Relaxed structures from a DFT study of CH3NCH adsorbed on Al-terminated NiAl(100)

They can include metastable forms and reference structures, such as a clean host or a free molecule. Learned potentials proposed many of the starting structures, and made any amorphous part.

A slab (Al48C2H4NNi36), relaxed in rev-vdW-DF2 with the first 48 atoms held:
91
Lattice="10.3862 0 0 -3.9947 9.5872 0 0 0 25" pbc="T T F"
Al 1.997 0.4 6
Al 5.992 1.198 6
Al -0.399 1.997 6
Al 3.595 2.796 6
Al 7.59 3.595 6
Al 1.198 4.394 6
Al 5.193 5.193 6
Al -1.198 5.992 6
Al 2.796 6.791 6
Al 6.791 7.59 6
Al 0.399 8.389 6
Al 4.394 9.188 6
Ni 0 0 7.44
Ni 3.995 0.799 7.44
Ni 7.989 1.598 7.44
Ni 1.598 2.397 7.44
Ni 5.593 3.196 7.44
Ni -0.799 3.995 7.44
Ni 3.196 4.794 7.44
Ni 7.19 5.593 7.44
Ni 0.799 6.392 7.44
Ni 4.794 7.19 7.44
Ni -1.598 7.989 7.44
Ni 2.397 8.788 7.44
Al 1.997 0.4 8.881
Al 5.992 1.198 8.881
Al -0.399 1.997 8.881
Al 3.595 2.796 8.881
Al 7.59 3.595 8.881
Al 1.198 4.394 8.881
Al 5.193 5.193 8.881
Al -1.198 5.992 8.881
Al 2.796 6.791 8.881
Al 6.791 7.59 8.881
Al 0.399 8.389 8.881
Al 4.394 9.188 8.881
Ni 0 0 10.321
Ni 3.995 0.799 10.321
Ni 7.989 1.598 10.321
Ni 1.598 2.397 10.321
Ni 5.593 3.196 10.321
Ni -0.799 3.995 10.321
Ni 3.196 4.794 10.321
Ni 7.19 5.593 10.321
Ni 0.799 6.392 10.321
Ni 4.794 7.19 10.321
Ni -1.598 7.989 10.321
Ni 2.397 8.788 10.321
Al 2.021 0.394 11.758
Al 5.991 1.196 11.809
Al -0.414 2.017 11.758
Al 3.613 2.762 11.77
Al 7.588 3.6 11.812
Al 1.16 4.397 11.77
Al 5.232 5.186 11.752
Al -1.2 5.99 11.809
Al 2.775 6.824 11.752
Al 6.806 7.576 11.76
Al 0.404 8.389 11.812
Al 4.376 9.196 11.76
Ni 3.203 4.804 12.981
Ni 0.004 0.006 13.134
Ni 1.597 2.395 13.168
Ni 4.79 7.186 13.171
Ni 8.025 1.584 13.258
Ni 5.532 3.223 13.348
Ni 7.167 5.603 13.342
Ni 0.848 6.345 13.349
Ni -1.625 8.017 13.258
Ni 2.415 8.77 13.343
Ni 3.992 0.809 13.354
Ni -0.789 3.996 13.354
Al 1.944 0.427 14.614
Al 6.025 1.204 14.646
Al -0.353 1.958 14.614
Al 7.575 3.574 14.649
Al 5.102 5.225 14.625
Al -1.206 6.025 14.646
Al 2.861 6.718 14.625
Al 6.746 7.638 14.613
Al 0.385 8.367 14.649
Al 4.456 9.165 14.613
Al 3.525 2.833 14.688
Al 1.26 4.343 14.688
C 2.816 4.223 16.01
N 3.662 5.493 15.99
H 2.616 3.924 17.051
C 3.984 5.974 17.346
H 4.595 6.887 17.281
H 4.549 5.208 17.906
H 3.061 6.203 17.906

A slab (Al48C2H4NNi36), relaxed in rev-vdW-DF2 with the first 48 atoms held:
91
Lattice="10.3862 0 0 -3.9947 9.5872 0 0 0 25" pbc="T T F"
Al 1.997 0.4 6
Al 5.992 1.198 6
Al -0.399 1.997 6
Al 3.595 2.796 6
Al 7.59 3.595 6
Al 1.198 4.394 6
Al 5.193 5.193 6
Al -1.198 5.992 6
Al 2.796 6.791 6
Al 6.791 7.59 6
Al 0.399 8.389 6
Al 4.394 9.188 6
Ni 0 0 7.44
Ni 3.995 0.799 7.44
Ni 7.989 1.598 7.44
Ni 1.598 2.397 7.44
Ni 5.593 3.196 7.44
Ni -0.799 3.995 7.44
Ni 3.196 4.794 7.44
Ni 7.19 5.593 7.44
Ni 0.799 6.392 7.44
Ni 4.794 7.19 7.44
Ni -1.598 7.989 7.44
Ni 2.397 8.788 7.44
Al 1.997 0.4 8.881
Al 5.992 1.198 8.881
Al -0.399 1.997 8.881
Al 3.595 2.796 8.881
Al 7.59 3.595 8.881
Al 1.198 4.394 8.881
Al 5.193 5.193 8.881
Al -1.198 5.992 8.881
Al 2.796 6.791 8.881
Al 6.791 7.59 8.881
Al 0.399 8.389 8.881
Al 4.394 9.188 8.881
Ni 0 0 10.321
Ni 3.995 0.799 10.321
Ni 7.989 1.598 10.321
Ni 1.598 2.397 10.321
Ni 5.593 3.196 10.321
Ni -0.799 3.995 10.321
Ni 3.196 4.794 10.321
Ni 7.19 5.593 10.321
Ni 0.799 6.392 10.321
Ni 4.794 7.19 10.321
Ni -1.598 7.989 10.321
Ni 2.397 8.788 10.321
Al 5.211 5.181 11.743
Al 2.784 6.799 11.739
Al 2.012 0.39 11.774
Al 5.994 1.201 11.793
Al -0.419 2.01 11.766
Al 3.593 2.784 11.768
Al 7.592 3.594 11.796
Al 1.187 4.388 11.766
Al -1.2 5.99 11.793
Al 6.802 7.597 11.768
Al 0.395 8.392 11.786
Al 4.396 9.2 11.766
Ni 0.023 0.044 13.214
Ni 1.566 2.358 13.214
Ni 5.559 3.202 13.249
Ni 3.217 4.817 13.155
Ni 7.171 5.621 13.248
Ni 0.82 6.377 13.23
Ni 4.78 7.162 13.155
Ni 2.418 8.775 13.23
Ni 3.977 0.8 13.322
Ni 8.009 1.594 13.339
Ni -0.788 3.978 13.338
Ni -1.606 8.005 13.322
Al 5.991 1.193 14.635
Al 3.552 2.842 14.609
Al 7.545 3.625 14.63
Al 1.264 4.394 14.592
Al 5.172 5.207 14.609
Al -1.193 5.995 14.635
Al 2.818 6.777 14.605
Al 6.732 7.612 14.609
Al 0.443 8.36 14.627
Al 4.42 9.128 14.593
Al 2.013 0.389 14.705
Al -0.392 1.993 14.679
C 1.285 0.874 16.522
N 0.198 1.602 16.511
H 1.682 0.609 17.52
H 8.885 1.676 17.748
C -0.464 2.048 17.733
H -0.501 3.149 17.751
H 0.071 1.683 18.622
